Simulation summary

formula & symmetry & theory & result \\
\hline
Nb3SI7 & P21/c & r²SCAN+rVV10 & n(Nb 4d) per atom summed over filled states 4.1; normalized first moment of the occupied Nb 4d projected density of states about the VBM -2.48 eV; n(S 3p) per atom summed over filled states 4.3; normalized first moment of the occupied S 3p projected density of states about the VBM -3.60 eV; n(I 5p) per atom summed over filled states 5.2; normalized first moment of the occupied I 5p projected density of states about the VBM -2.77 eV \\
BaIn2(P2O7)2 & C2/c & DFT-r2SCAN & n(P 3p) per atom summed over filled states 1.1; normalized first moment of the occupied P 3p projected density of states about the VBM -5.03 eV; n(O 2p) per atom summed over filled states 5.0; normalized first moment of the occupied O 2p projected density of states about the VBM -2.61 eV \\
La$_{4}$Sb$_{2}$AsS & #10 & r²SCAN+rVV10 & n(La 5d) per atom summed over filled states 2.0; n(La 4f) per atom summed over filled states 0.2; occupied La 4f band center relative to the Fermi level -1.97 eV; n(Sb 5s) per atom summed over filled states 1.5; occupied Sb 5s band center relative to the Fermi level -8.97 eV; n(Sb 5p) per atom summed over filled states 3.7 \\
AlGa$_{5}$Ca$_{6}$ & #65 & DFT-r2SCAN & n(Ga 4s) per atom summed over filled states 1.6; occupied Ga 4s band center relative to the Fermi level -5.86 eV; n(Ga 4p) per atom summed over filled states 2.7; occupied Ga 4p band center relative to the Fermi level -1.48 eV; n(Al 3p) per atom summed over filled states 2.6; occupied Al 3p band center relative to the Fermi level -1.54 eV \\